At the DFT (PBEsol) level, cobalt as a solute on the (0001) face of ruthenium in P6$_{3}$/mmc (Co dopant in a topmost-layer Ru site at the B-step foot (close-packed step, triangular riser), line density 1 per 8.1 Å of step, non-reconstructed (01$\bar{1}$9) vicinal face, A-B step alternation, 10.5 Å mean terrace width) shows a height above the unrelaxed step edge of -2.16 Å, an offset from the unrelaxed step edge towards the lower terrace of 0.77 Å and a shortest Co-Ru distance of 2.55 Å.
According to r2SCAN meta-GGA, the C–Sn complex (C$_\text{Si}$–Sn$_\text{Si}$) in alpha-quartz silica (charge-state-specific ground-state geometry) (remark: not checked against measurements) has a relaxation volume (charge +1, Fermi level at the valence band top) of 0.0 Å³ and a relaxation volume (charge +1, Fermi level at the conduction band bottom) of 14.9 Å³.
According to CCSD(T)//ωB97X-D3(BJ), the dissociation of gaseous NbF$_{5}$(PH$_{3}$) into NbF$_{5}$ and PH$_{3}$ (remark: not checked against measurements) has a bond dissociation energy at 0 K of 0.52 eV.
According to DD-r2SCAN, N replacing O in argutite (germania) (net spin moment: 1 μB for charge 0, 0 μB for charge -1) (remark: such barriers missed their lab check, and real ones can be far lower) has a classical capture barrier from the configuration-coordinate curves (electron capture at charge 0) of 0.12 eV, a Marcus capture barrier (electron capture at charge 0) of 0.12 eV, a classical capture barrier from the configuration-coordinate curves (hole capture at charge -1) of 0.67 eV and a Marcus capture barrier (hole capture at charge -1) of 0.61 eV.
At the r2SCAN with HSE06 band edges level, Mo replacing Zn in MgZn$_{3}$Se$_{4}$ in P$\bar{4}$3m (alloy with ordered site occupancies) shows a zero phonon line (electron capture at charge +2) of 1.63 eV, a relaxation energy (electron capture at charge +2) of 0.35 eV, a mean phonon energy (electron capture at charge +2) of 23 meV, a lower bound on the Huang Rhys factor (electron capture at charge +2) of 15.2, a classical barrier to nonradiative capture (electron capture at charge +2) of 1.15 eV and an emission width at 300 K (electron capture at charge +2) of 0.33 eV.
According to PBEsol on HSE06 geometries, the Si–Ti complex (Si$_\text{C}$–Ti$_\text{Si}$) in 4H-silicon carbide (4H polytype, charge +3, spin 1/2, on the quasi-cubic site of C and the quasi-cubic site of Si, about Cs symmetry, nucleus: Si with 3 C at 1.78 to 1.88 Å and 1 Ti at 2.25 Å, 2.25 Å from the atom with the most spin) (remark: the ground state is unsure) has a net spin on the atom (in its Voronoi cell) of -0.007 electrons.
According to DD-PBE0 on HSE06 geometries, Ga on Si's site next to interstitial Cr in diamond cubic Si in Fd-3m (charge +1, spin 2, about Cs symmetry, nucleus: Si with 3 Si at 2.34 to 2.39 Å, 1 Ga at 2.45 Å and 1 Cr at 2.76 Å, 2.76 Å from the atom with the most spin) has a net spin on the atom (in its Voronoi cell) of 0.068 electrons.
At the rev-vdW-DF2 on r2SCAN+rVV10 geometries level, the reaction Si-H + HBr → Si-Br + H2 of one molecule with one Si-H bond in Si$_{52}$N$_{56}$H$_{16}$ model of Si-rich a-SiN:H with 13% hydrogen content (for the bond that gave the lowest TS in the search) (remark: barely checked against measurements; the glass is a bond-switching model; probably about 0.2 eV too low, to judge by coupled cluster on molecules; the molecule may have easier ways to react) shows an activation barrier (from the molecule's lowest state beside the bond) of 0.17 eV.
According to HSE06 on r2SCAN geometries, an O atom (bonded to 2 Ga and 1 Zn; 3.26 Å from the defect) at an O vacancy holding two H (charge +2; as one H on metal and a hydroxyl; the missing O was bonded to 2 In and 1 Ga; nearest metals Ga at 1.8 Å, In at 2.1 Å, In at 2.5 Å, Ga at 2.9 Å and Zn at 3.1 Å) in amorphous InGaZnO_x (In/Ga/Zn molar ratio 2/3/1) (remark: such values missed their lab check; a learned potential made the glass) has a quadrupole coupling C_Q of ¹⁷O of 5.88 MHz.
At the PBEsol (partly with r2SCAN force constants) + T-matrix and Boltzmann transport level, N on O's site in α-Ga2O3 in R-3c (charge +5, N relaxed off the site, like an interstitial beside a vacancy, no free-carrier scattering, 1e20 defects/cm³, averaged over directions) (remark: the same calculation in r2SCAN missed its lab check on dopants that give free carriers; the defect's scattering is probably a little low) shows a lattice thermal conductivity at 300 K (with only the defect's force-constant change) of 9.70 W/(m K).
At the rev-vdW-DF2 level, CH$_{3}$OH on CH$_{2}$CHCHCH$_{2}$-precovered Mo(110) (1.8 CH$_{2}$CHCHCH$_{2}$/nm²) (lateral cell area: 1.12 nm²) (remark: the layer has a lower arrangement that the search missed) shows a shortest bond from adsorbate O to surface Mo of 2.31 Å, a C-H bond length within the adsorbate of 1.10 Å, a C-O bond length within the adsorbate of 1.45 Å and a O-H bond length within the adsorbate of 0.99 Å.
At the BEEF-vdW on rev-vdW-DF2 geometries level, an ordered monolayer of the silanetriol C6H3F5O3Si (O-H* + R-Si(OH)3 → O-Si(OH)2R* + H2O, R = pentafluorophenyl) on OH-covered (0001) face of α-Al$_{2}$O$_{3}$ bearing 15.3 bridging OH groups per square nanometre (3.41 molecules per square nanometre, with 2 in the computational cell) (remark: this kind of calculation missed its lab check; such changes were mostly too negative; the silanes aren't cross-linked) shows a change in work function on coating (the step in the vacuum level, with no band bending) of 1.89 eV.
At the HSE06 on r2SCAN geometries level, an O atom (bonded to 1 In and 2 Ga; 3.85 Å from the defect) at an O vacancy (charge +2; the missing O was bonded to 1 Ga and 3 Zn; nearest metals Zn at 2.2 Å, Ga at 2.3 Å, Zn at 2.5 Å, Zn at 2.6 Å and Ga at 3.1 Å) in amorphous InGaZnO_x (In/Ga/Zn molar ratio 1/3/6) (remark: such values missed their lab check; a learned potential made the glass; includes a lasting rearrangement of the glass) shows a quadrupole coupling C_Q of ¹⁷O of 5.10 MHz.
According to rev-vdW-DF2, the elementary step CHCCHCHCCH$_{2}$C* + O* → CCH$_{2}$CCHCHCC* + OH* on Ir(100) (remark: not checked against measurements) has a reaction energy (each species adsorbed separately) of 0.26 eV.
According to optB88-vdW on rev-vdW-DF2 geometries, an ordered monolayer of the carboxylic acid C12H25NO2 (R-COOH → RCOO* + ½ H2, R = 11-aminoundecyl) on bare TiN(100) (remark: not checked against measurements; a small difference, which magnifies errors) has a reaction energy per added molecule (on going from 3.20 to 3.74 per nm², negative if favourable) of -4.4 eV and a reaction energy per added molecule (on going from 3.74 to 4.48 per nm², negative if favourable) of -3.9 eV.
According to rev-vdW-DF2, the band of the C-H stretch of CH2 bonded to C and N (the higher in wavenumber of 2 such; one mode per cell) at the reacting site before the step N-Hf(NH2)(NEtMe)2* + NH3 → N-Hf(NH2)2(NEtMe)* + HNEtMe (earlier: Hf(NEtMe)4 binds at N-H and loses NEtMe as HNEtMe, then NH3 replaces the grafted group's NEtMe with NH2, releasing HNEtMe) on β-Si3N4(0001) with 6.0 NH2 and 6.0 NH per nm² (1.5 nm² cell) (remark: not checked against measurements) has an infrared intensity (per cell, field normal to the surface) of 7.1 km/mol.